Calculated properties

With DFT-r2SCAN, we obtain for monoclinic PtPdFe$_{2}$Te$_{8}$ (space group C2/m, #12) (remark: doubtful: it includes the strain energy of another functional's geometry) a ΔE$_{mix}$ vs. P2/m FePdTe$_{4}$ and P2/m FePtTe$_{4}$ of 0.478 meV atom⁻¹.